Compound & Symmetry & System & Method & Remark & Conduction-band effective mass [m_e] \\
\hline
tetragonal PbZn4S5 (lead zinc sulfide) & I-4m2, tetragonal & - & PBEsol & - & 0.68 \\
CdZnS2 & P3m1 & +1% uniaxial strain along [11-20] & PBE & - & 0.14 \\
trigonal CaMg2PBi & P3m1, trigonal & - & PBEsol & doubtful & 0.36 \\
LaScB2O6 & R-3 & - & PBEsol & doubtful & 2.90 \\